DFT results

compound, symmetry, system, theory, largest magnetic moment on any atom calculated with r2SCAN+U+V [Bohr magnetons]
monoclinic Ag3 F6 Ni1, P2₁/c, element: Ag, r2SCAN+U+V (U and V by linear response), 1.76
orthorhombic Cd1 F16 Mg3 V4, Imm2, element: V, r2SCAN+U+V (U and V by linear response), 2.32